Simulation summary

monoclinic CoCuMgO3 (space group P21/m, monoclinic) by r2SCAN+U => theoretical least direct gap 1.15 eV